Computed values

When AuAg4 (space group Immm) is calculated with r²SCAN, the compression modulus is 113 GPa.